BN (boron nitride), B primary knock-on atom (PKA), hexagonal BN structure, bonded to 3 N, 192-atom cell at 0 K, at r2SCAN+rVV10's lattice, kicked about 3° off [11-20], 33° from pointing at a bonded neighbour, on a line that passes 0.1 Å from the B atom 2.5 Å ahead
functional: r2SCAN molecular dynamics
remark: not checked against measurements; from the kinematics of one head-on collision with a free atom
kinematic threshold energy E_th of incident Xe ions for any lasting lattice damage: 276 eV
threshold electron energy for any lasting knock-on damage: 296 keV